Computed values

HSE06+D3 predicts that monoclinic hafnium tin platinum selenide HfSn2PtSe8 (space group P2/m) has a mean Hf-site bond distance (CN = 6) of 2.689 angstrom.
r²SCAN predicts that monoclinic La2Hf2SiO9 (space group C2/m) has a mean Hf-site bond distance (CN = 6) of 2.063 angstrom.